With r2SCAN+rVV10, we obtain for Sn3As4 (space group P-43m) (at 600 kelvin) a phonon frequency below which 50% of the heat is carried of 41 cm^-1 and a phonon frequency below which 90% of the heat is carried of 83 cm^-1.